Computed values

At the DFT-r2SCAN level, (0001) intrinsic stacking fault of type I1 with an F interstitial in ruthenium metal (Ru) [#194] shows a Bader charge on F at the most stable fault site of -0.70 e, a nearest-neighbor distance of F at the most stable fault site of 1.981 Å, a net atomic charge of F from Bader analysis, far from the fault of -0.69 e, a distance between F and its closest neighboring atom, far from the fault of 1.932 Å and a ΔV_rel at a site remote from the fault plane of 13.5 Å^3.
At the RPBE//rev-vdW-DF2 level, Al–Cl bond scission of AlCl* to Al* + Cl* over Rh(211) (remark: this method puts whole depositions too far uphill) shows a reaction energy E_rxn, non-interacting separate adsorbates of 0.15 eV.
At the harmonic transition-state theory on r2SCAN+rVV10//rev-vdW-DF2 level, the reaction Mo(CO)5* → Mo(CO)4* + CO* on Mo(110) (remark: the same calculation in rev-vdW-DF2 missed its lab check on barriers; the barrier may be too low, as DFT didn't follow the whole path) shows a base-10 logarithm of the forward reaction rate constant in s⁻¹ at 200 °C of 10.3, a base-10 logarithm of the forward reaction rate constant in s⁻¹ at 300 °C of 10.7, a base-10 logarithm of the forward reaction rate constant in s⁻¹ at 400 °C of 11.0 and a log10 of the reverse rate constant in s⁻¹ at 300 °C, per site at unit coverages of 5.2.
At the HSE06-D3(BJ)//r2SCAN+rVV10 level, the etch step (*O)SiF3 + FNO(g) → *ONO + SiF4(g) (FNO breaking the last Si-O back bond; once the site has reacted with 1 HF) on α-quartz SiO2(0001) surface with 9.7 F atoms/nm² (simulation cell of 1.44 nm²) (remark: not checked against measurements) shows a binding energy of the reactant to the surface (negative if bound) of -0.15 eV, a ΔE_rxn with reactants and products at infinite separation of -0.07 eV, an energy change on forming the adsorbed products from the separated reactants of -0.26 eV and a desorption energy E_des of the volatile product of 0.18 eV.
According to transition-state theory on HSE06-D3(BJ)//r2SCAN+rVV10, the ligand transfer F* + SiCl4 → Cl* + SiFCl3, which hands Cl to a top Hf atom (originally bonded to 5 F and 3 O; already with 1 Cl in place of as many F) on fluorine-terminated m-HfO2(-111) with a F surface density of 18.3 nm⁻² (surface area of 1.31 nm² per cell) (remark: r2SCAN+rVV10 missed its lab check on barriers; a higher saddle may lie on the way; the products lie above the transition state; the starting surface has a lower form; the surface is metastable, as it has a lower form) has a log10 of the reaction rate per free site (s⁻¹) from the gas at 1 Torr and 150 °C of -8.4, a log10 of the reaction rate per free site (s⁻¹) from the gas at 1 Torr and 250 °C of -6.8, a log10 of the reaction rate per free site (s⁻¹) from the gas at 1 Torr and 350 °C of -5.6, a log10 of the first-order rate constant in s⁻¹ for reaction of the adsorbed reactant at 150 °C of -3.9, a log10 of the first-order rate constant in s⁻¹ for reaction of the adsorbed reactant at 250 °C of -1.1 and a log10 of the first-order rate constant in s⁻¹ for reaction of the adsorbed reactant at 350 °C of 0.8.
According to DFT-HSE06, S migration by the vacancy mechanism in alpha-Al2O3 [R-3c] (path: the lowest for long-range travel, on O's site, paired with a vacancy of O, charge +2) (remark: a rival form or path lies close; not checked against measurements) has an activation volume for migration (positive when the barrier increases with pressure) of 4.1 Å^3, a biaxial strain sensitivity of the activation energy for migration, (001) plane, tension positive of -198 meV/%, a lower limit over orientations of the slope of hopping barrier versus tensile strain, uniaxial loading along [100] of -105 meV/% and an upper limit over orientations of the slope of hopping barrier versus tensile strain, uniaxial loading along [100] of -33 meV/%.
At the transition-state theory on r2SCAN+rVV10 level, the reaction Ga(CH3)3(g) + H* → Ga(CH3)2* + CH4(g) (exchange with a surface group; the molecule's C atom bonds to the surface group's H atom, and the rest of the molecule stays on the surface) at a surface Al atom on H-covered (0001) surface of AlN (H adatoms at 0.75 per surface atom, 1.00 nm² cell) (remark: not checked against measurements; other bonds change too) shows a log10 of the reaction rate per free site in s⁻¹ from the gas at 1 Torr and 1100 °C of -3.2, a log10 of the reaction rate per free site in s⁻¹ from the gas at 1 Torr and 1350 °C of -2.6 and a log10 of the reaction rate per free site in s⁻¹ from the gas at 1 Torr and 1600 °C of -2.1.
According to HSE06 (partly with r2SCAN force constants) + T-matrix and Boltzmann transport, a W atom occupying a Ga lattice site in indium gallium zinc oxide (ZnInGaO4) [#160] (ordered structure, charge state +3, phonon-carrier scattering neglected, defect concentration 1×10²⁰ cm⁻³, directionally averaged) (remark: the same calculation in r2SCAN missed its lab check on dopants that give free carriers; the defect's scattering is probably a little low; the real, disordered material conducts heat much less well) has a lattice thermal conductivity (T = 300 K, boundary mean free path Λ_b = 20 nm) of 4.50 W m⁻¹ K⁻¹, a lattice thermal conductivity (T = 300 K, boundary mean free path Λ_b = 100 nm) of 7.26 W m⁻¹ K⁻¹ and a lattice thermal conductivity (T = 300 K, boundary mean free path Λ_b = 1000 nm) of 12.0 W m⁻¹ K⁻¹.
At the DFT-HSE06 level, tetragonal (P42/nmc) Hf0.5Zr0.5O2 with Y on 12.5% of the cation sites, Ce on 6.25% of the cation sites and compensating vacancies on 3.12% of the O sites (stress-free, one quasi-random Hf13Zr13Y4Ce2O62 cell) (remark: the same calculation in r2SCAN+rVV10 missed its lab check; the tetragonal cell is distorted, and is tetragonal only on average; nearer to cubic than to tetragonal) shows an ε_r^S (static, mean) of 27.3, a minimum principal static dielectric constant (clamped, constant strain) of 26.0, an intermediate principal component of the static permittivity tensor (clamped) of 27.2 and a greatest principal value of the static relative permittivity tensor at zero strain change of 28.7.
At the r2SCAN ΔSCF on r2SCAN+rVV10 geometries level, an O atom (bonded to Mo, and to Si and Ti of the surface) of intact adsorbed MoO2Cl2 on bare C54-TiSi2(001) (coverage 0.64 per nm²) (remark: its lab check passed, but had no case like this; the thin slab distorts; the surface is metastable, as it has a lower form; partly dissociated, with a bond stretched by over 18%; at best metastable, as a reacted form is lower) shows an E_B(O 1s) (E_F = 0, calibrated to one experimental line) of 530.03 eV.
According to one-shot HSE06 on r2SCAN+rVV10 orbitals and geometries, a free-standing (112) film of 8 cation layers cut from tetragonal (P42/nmc) ZrO2 (indexed on a 3.6 × 3.6 × 5.2 Å cell, with 1 H2O taken up on each face per 37 Å² cell) (remark: not checked against measurements; it may have no barrier to the lower form; sensitive to the arrangement of H; only metastable; the k-mesh can miss a band edge) has an average ionization potential of the two surfaces of 8.05 eV, an E_ea averaged over the two sides of 2.33 eV and a theoretical VBM–CBM gap (counting any surface states) of 5.7 eV.
At the rev-vdW-DF2 level, 4L WSe2 (AbA/BcB/AbA/BcB) (anions in capital letters, lowest plane first, gate-doped equally from both sides, carrier distribution at 300 K, atoms not allowed to move) (remark: not checked against measurements) shows a fraction of the added charge held by layer 1 from the bottom with the stack doped to 3×10¹³ holes per cm² of 0.18, a fraction of the added charge held by layer 2 from the bottom with the stack doped to 3×10¹³ holes per cm² of 0.33, a fraction of the added charge held by layer 3 from the bottom with the stack doped to 3×10¹³ holes per cm² of 0.27, a fraction of the added charge held by layer 4 from the bottom with the stack doped to 3×10¹³ holes per cm² of 0.22, a fraction of the added charge held by layer 1 from the bottom with the stack doped to 1×10¹³ holes per cm² of 0.12 and a fraction of the added charge held by layer 2 from the bottom with the stack doped to 1×10¹³ holes per cm² of 0.41.